Computed values

orthorhombic Hf₄Zr₂GaBi₂ (space group Amm2)
functional: PET-OMAD-S (machine-learned potential)
ΔEf: -0.40 eV per atom

tetragonal Hf₄MnRh₃ (space group P4/mmm), (110) surface plane, 9.1 Å slab
functional: PBEsol
surface energy per unit area: 1.97 J/m2

orthorhombic Ti₄SiN₂ (space group Cmcm), neutral nitrogen self-interstitial, 42-site supercell
functional: HSEsol
electronic density of states near the Fermi level (within about 0.4 eV): 0.368 states/eV per atom

monoclinic Hf₂Ta₄C₅ (space group C2/m), carbon-site boron (next to 6 Hf), 1 of 15 replaced
functional: HISS
electronic density of states near the Fermi level (within about 0.4 eV): 0.223 states/eV per atom

monoclinic Sr₂Ag₂Ge (space group C2/c), (010) surface plane, 11.9 Å slab
functional: SOGGA
WF: 2.92 eV

triclinic K₂B₂S₇ (space group P1̄), potassium-site barium, 1 of 8 replaced
functional: BLYP+D3(BJ)
total spin moment ms of the cell: 1 μ_B
maximum site-projected spin moment: 0.423 μ_B

cubic RbKNaSb (space group F4̄3m), (110) surface plane, 11.5 Å slab
functional: HISS
remark: doubtful: it includes the strain energy of another functional's geometry
surface energy per unit area: 0.26 J/m2

SnGe2SiO8 (space group Cmmm), neutral Ge vacancy, 24-atom cell
functional: PBEsol
total spin moment ms of the cell: 3.962 μ_B
maximum site-projected spin moment: 0.486 μ_B

triclinic TlHgInBr₃Cl₃ (space group P1)
functional: r2SCAN
calculated band gap: 2.94 eV

rock-salt PbSe
functional: r2SCAN
calculated band gap: 0.67 eV
experimental value: band gap = 0.28 eV (300 K)

orthorhombic Ti₂Ta₂CoAl₇ (space group Imm2)
functional: r2SCAN
electronic density of states near the Fermi level (within about 0.4 eV): 0.491 states/eV per atom
spin polarization near EF: -9.91 %
maximum site-projected spin moment: 1.515 μ_B

rhombohedral Pd₁₂CuSn₆ (space group R3̄), neutral nitrogen interstitial defect, 38-atom simulation cell, with respect to the elemental phases
functional: r2SCAN
E_f: 2.28 eV

orthorhombic MnNiGe (space group Pnma), (001) surface plane, 3.5 Å slab
functional: PBEsol+DMFT
highest long-lived on-site d-electron moment in the paramagnetic (PM) phase: 3.728 μ_B
largest instantaneous d-shell magnetic moment: 3.839 μ_B

BaMnPtO6 (space group P312)
functional: PBEsol
G_Hill: 36.82 GPa
Young's modulus (Voigt–Reuss–Hill average): 98.38 GPa
C11: 203.1 GPa
C12: 117.8 GPa
C13: 57.97 GPa
C33: 106.6 GPa

orthorhombic Pb₅S₂SeTe₂ (space group Imm2), (010) surface plane, 12.4 Å slab
functional: revTPSS
E_vac − E_CBM: 3.30 eV

triclinic Cs₆Pt₃CP₅ (space group P1), closely spaced dopants
functional: r2SCAN
a: 9.314 Å
unit-cell edge length b: 10.24 Å
c-axis lattice parameter: 10.28 Å
shortest C···C pair distance d_min: 1.276 Å

cubic TaCo₇ (space group Fm3̄m), tantalum-site molybdenum, 1 of 4 replaced
functional: PBEsol
electronic density of states near the Fermi level (within about 0.4 eV): 1.188 states/eV per atom
spin polarization near EF: -38.85 %
maximum site-projected spin moment: 1.814 μ_B

MgNi2Al (space group Fm-3m), (110) surface, 8.3 Å film
functional: HSE06
electronic density of states near the Fermi level (within about 0.2 eV): 0.355 states/eV per atom

tetragonal Pd₂InAl (space group P4/mmm)
functional: MVS
electronic density of states near the Fermi level (within about 0.2 eV): 0.315 states/eV per atom

orthorhombic SrMg₅Zn₂ (space group Immm), magnesium-site silver (10-fold site), 1 of 15 replaced
functional: PBEsol
energy of substitution: -0.25 eV

Ca2Au2Al (space group C2/c)
functional: PBEsol
bulk elastic modulus: 60 GPa

tetragonal HfScMn₄Al₈ (space group P4/mmm)
functional: PBEsol
calculated band gap: 0.00 eV

hexagonal LaPdPb (space group P6̄2m), (101̄0) surface plane, 13.4 Å slab
functional: HSE06
electronic density of states near the Fermi level (within about 0.2 eV): 0.437 states/eV per atom

baddeleyite-type HfO₂, (110) surface plane, 3.6 Å slab
functional: HSE06
average distance from each atom to its closest neighbor: 1.980 Å
height difference between the highest and lowest nuclei in the film: 2.112 Å
minimum nearest-neighbour distance: 1.903 Å

ScPdAg (space group I4mm)
functional: mBEEF
remark: doubtful: it includes the strain energy of another functional's geometry
ΔEf: -0.66 eV per atom

SrAg2Al3 (space group P6/mmm), neutral Al vacancy, 36-atom cell, from the pure elements
functional: PET-OMat-S (machine-learned potential)
E_f: 0.89 eV

tetragonal Co₅NiIn₂ (space group I4/mmm)
functional: SevenNet-0 (machine-learned potential)
bulk elastic modulus: 142 GPa

monoclinic NbRh (space group P2₁/m), (010) surface plane, 11.4 Å slab
functional: HSE06
calculated band gap: 0.00 eV
experimental value: bulk NbRh (phase not stated): band gap = 0 eV (a metal, no gap)

hexagonal Mg₁₅Bi (space group P6̄m2), neutral nitrogen interstitial defect, in the bismuth-rich limit, using a cell of 32 atoms
functional: SCAN
remark: doubtful: it includes the strain energy of another functional's geometry
E_f: -1.93 eV

tetragonal SrS₃ (space group P4̄2₁m), (100) surface plane, 16.6 Å slab
functional: mBEEF
E_vac − E_VBM: 5.70 eV

cubic CaYPt₂ (space group Fm3̄m), (110) surface plane, 7.3 Å slab
functional: TM
electronic density of states near the Fermi level (within about 0.2 eV): 0.514 states/eV per atom

hexagonal Ca₂YGa₆ (space group P6/mmm), (101̄0) surface plane, 12.7 Å slab
functional: WC
WF: 4.07 eV